[r²SCAN-D4//ωB97X-D3(BJ)] gaseous MoO2Br, name: bromodioxomolybdenum (remark: not checked against measurements; a ground state's spin is unsure): adiabatic electron affinity (AEA) = 2.40 eV, vertical detachment energy (VDE) of the anion = 2.69 eV
[RPBE on rescaled r²SCAN geometries] CoSi in P213, free-standing 1.21 nm diameter [100] nanowire, 48 atoms per repeat, as Co24Si24 (remark: not checked against measurements): excess energy with respect to bulk at 0 K = 0.436 eV/atom, excess energy normalized by the nominal surface area at 0 K = 1.95 J/m^2
[r²SCAN ΔSCF on r²SCAN+rVV10 geometries] clean Ru(0001), C atom (in C9H15Pt; bonded to 3 C and Pt) of the adsorbed product of the step Pt(MeCp)Me3 → C9H15Pt* + H* (Pt(MeCp)Me3 dissociates at a C-H bond of the ring's methyl), adsorbed at an areal density of 0.99/nm² (remark: not checked against measurements; the product may have lower forms): core-level C 1s binding-energy shift (relative to C bonded to 3 C and Pt in gaseous Pt(MeCp)Me3, after adding the adsorbate-free surface's work function) = -0.06 eV, initial-state part of the C 1s shift (relative to C bonded to 3 C and Pt in gaseous Pt(MeCp)Me3, after adding the adsorbate-free surface's work function) = 2.26 eV, final-state (screening) part of the C 1s shift (relative to C bonded to 3 C and Pt in gaseous Pt(MeCp)Me3, after adding the adsorbate-free surface's work function) = -2.32 eV
[HISS] wurtzite GaN in P63mc, Cr on Ga's site, net spin 2 μB at charge +1 and 3 μB at charge 0 (remark: such barriers missed their lab check, and real ones can be far lower): electron capture barrier from Marcus theory (initial charge state +1) = 0.41 eV, classical activation energy for hole capture at charge 0, from the CC diagram = 0.52 eV, Marcus hole-capture barrier, q = 0 = 0.37 eV
[rev-vdW-DF2//r²SCAN+rVV10] fluorinated anatase TiO₂(101) at 10.3 F/nm², reaction Ti* + 4 F* + 2 SiCl4(g) → Ti vacancy + TiF2Cl2(g) + 2 SiFCl3(g) at a top Ti atom (originally bonded to 4 O and 2 F), 1.16 nm² supercell (remark: r2SCAN+rVV10 missed its lab check on which materials etch): overall reaction energy per removed atom = 2.38 eV
[harmonic transition-state theory on optB88-vdW//rev-vdW-DF2] reaction Rh(acac)(cod)* → Rh(cod)* + acac* on Rh(111) precovered with 10.2 H per nm², 1.57 nm² cell, acac: acetylacetonate, cod: 1,5-cyclooctadiene (remark: the same calculation in rev-vdW-DF2 missed its lab check on clean surfaces' barriers; DFT didn't follow the whole path; may be too fast, as any rise to the separated fragments isn't counted): log₁₀ of the forward rate constant k_f (s⁻¹) at 200 °C = 9.4, log₁₀ of the forward rate constant k_f (s⁻¹) at 300 °C = 10.1, log₁₀ of the forward rate constant k_f (s⁻¹) at 400 °C = 10.6
[transition-state theory on r²SCAN+rVV10] H-covered Si(001)-2×1 with rebonded SB steps, reaction PH3(g) + H* → PH2* + H2(g) (exchange with a surface group; the two bonds swap partners) at a surface Si atom that is rebonded to a step, 4.73 nm² cell (remark: not checked against measurements): log10 of the gas-surface reaction rate in s⁻¹ per free site at a reactant gas pressure of 1 Torr and 400 °C = -11.2, log10 of the gas-surface reaction rate in s⁻¹ per free site at a reactant gas pressure of 1 Torr and 600 °C = -7.9, log10 of the gas-surface reaction rate in s⁻¹ per free site at a reactant gas pressure of 1 Torr and 800 °C = -5.8, log10 of the gas-surface reaction rate in s⁻¹ per free site at a reactant gas pressure of 1 Torr and 1000 °C = -4.3, log k (base 10, s⁻¹) referenced to the adsorbed state, T = 400 °C = -3.3
[HSE06] an O vacancy with added N near the interface of amorphous SiO2 on amorphous InGaZnO4 (model 2), 1.3 Å into the amorphous InGaZnO4 from interface 2 (remark: one site in one model; the passivant doesn't stay bonded at the defect; this method missed its lab check): 14N isotropic hyperfine interaction at the main spin-bearing atom, charge state +4 = 17.0 MHz
[r²SCAN + a Boltzmann size-effect model] Ti₂AlN MAX phase, (0001) single crystal, in-plane transport perpendicular to [112̄0], fully diffuse surface scattering (p = 0) (remark: not checked against measurements; its bulk resistivity comes from a calculation that missed its lab check): resistivity of a 5 nm wide square wire at 295 K = 36.6 μΩ cm, resistivity of a 10 nm wide square wire at 295 K = 26.1 μΩ cm, resistivity of a 20 nm wide square wire at 295 K = 20.7 μΩ cm
[RPBE] InP in F-43m, under a constant hydrostatic pressure of 8 GPa, in tension along [111], other stresses relaxed, stress and strain counted from the hydrostatic state (remark: not checked against measurements): theoretical tensile strength, taken at the first true-stress peak = 19.0 GPa, nominal tensile strain at the stress maximum = 22.5 %
[r²SCAN] In-Ga-Zn oxide (amorphous, 4:2:3 metal atomic ratio), O atom (bonded to 2 In and 1 Zn; 3.14 Å from the defect) at an O vacancy holding one H (charge -1; as H on metal; the missing O was bonded to 1 In, 1 Ga and 1 Zn; nearest metals Ga at 1.4 Å, In at 1.8 Å, Zn at 2.2 Å, In at 3.2 Å and Zn at 3.3 Å) (remark: not checked against measurements; a learned potential made the glass; it may ionize in a larger cell; metals trap two of the electrons, and in HSE06 such forms are almost never as stable as charge +1; without the cell's charged background, about 0.2 eV higher per unit of positive charge; with the core hole its sign may differ): initial-state O 1s core-level binding energy shift relative to the O average in the defect-free film = -0.41 eV, initial-state oxygen 1s core-electron binding energy minus that of the same atom without the defect = -0.05 eV
[a mean-field microkinetic model on optB88-vdW//rev-vdW-DF2 (worse than guessing on published processes)] thermal atomic layer deposition of Mo on Mo(110) from Mo(C₆H₆)₂ and CH₃CH(CH₃)OH, with Mo(C₆H₆)₂ dosed first, doses: 10 Pa for 2 s then 100 Pa for 10 s, with 5 s purges (remark: this model missed its lab check; the model has no sink for the precursor's carbon, so any that stays limits growth; no growth of Mo, with solid C favoured; that may be false, as this functional puts deposition too far uphill): net Mo GPC at 200 °C = 0.00 atoms/nm², net Mo GPC at 300 °C = 0.00 atoms/nm²
[transition-state theory on rev-vdW-DF2//r²SCAN+rVV10] clean TiN (100) facet, reaction Ru(tmm)(CO)3 → Ru(tmm)(CO)2* + CO* (Ru(tmm)(CO)3 = tricarbonyl(trimethylenemethane)ruthenium) at a full inhibitor layer of hexanethiol (bound by HexSH → C6H13S* + ½ H2; 5.6 per nm²), 1.78 nm² surface unit cell, gas-phase pressure of 10 Pa (remark: not checked against measurements; from a constrained structure, not a true saddle; its electronic state is in doubt; other bonds change too; with estimated vibrations): log10 of the first-order rate constant for reaction of the adsorbed species, in s⁻¹, at 250 °C = -58.8
[transition-state theory on rev-vdW-DF2//r²SCAN+rVV10] adsorbate-free Si(001)-(2×1), reaction AsH3(g) → AsH2* + H* (dissociative adsorption) at the two atoms of one dimer (bare Ge and bare Ge), 2.36 nm² supercell (remark: r2SCAN+rVV10 missed its lab check on barriers; the adsorbed state is at another site): log k (base 10, s⁻¹) referenced to the adsorbed state, T = 400 °C = 6.9, log k (base 10, s⁻¹) referenced to the adsorbed state, T = 600 °C = 8.2, log k (base 10, s⁻¹) referenced to the adsorbed state, T = 800 °C = 9.0, log k (base 10, s⁻¹) referenced to the adsorbed state, T = 1000 °C = 9.6
[HSE06-D3(BJ)//r²SCAN+rVV10] α-cristobalite SiO₂(101) at a single-silanol coverage of 4.9 groups/nm², etch step (*O)3SnF + H2O(g) → (*O)2SnF(OH)···*OH (H2O adding across the Sn-O back bond; Sn in place of the reacting Si atom), cell area 1.63 nm² (remark: r2SCAN+rVV10 missed its lab check on barriers): activation energy E_a with respect to the adsorbed reactant state = 0.69 eV, saddle-point energy relative to the separated-reactant asymptote = -0.18 eV, back-reaction barrier = 0.38 eV
[r²SCAN+rVV10] HfO₂ in space group Pca2₁ (No. 29), (011) film, biaxial in-plane strain of -2%: Hf effective coordination number = 6.8, average bond length of Hf = 2.119 Å, O effective coordination number = 3.4, average bond length of O = 2.117 Å